r2SCAN meta-GGA predicts that Mn at the Σ5 twist boundary on the (001) plane of bcc Mo (solute coverage of 1.01 nm⁻²) (remark: this method missed its lab check) has a lowest segregation energy E_seg,min with respect to the most stable solute site in bulk Mo (negative if bound) of -0.45 eV.